Task: estimate the revPBE result for Ru4GeSi3 (R3).
Answer: computed bandgap energy 0.18 eV